DFT results

DEVSIM, from AMSET on HSE06's bands run on 6H-gallium arsenide (P63mc, #186) finished: nFET on-current Ion = 1484 μA/μm
DEVSIM, from AMSET on r²SCAN's bands run on Mg2In4Ge2AsP7 (Cm, #8), carriers: electrons, level: amset, length: 16, thickness: 5, oxide: 1, gates: 2, supply: 0.7, off: -8 finished: nFET on-current Ion = 1383 μA/μm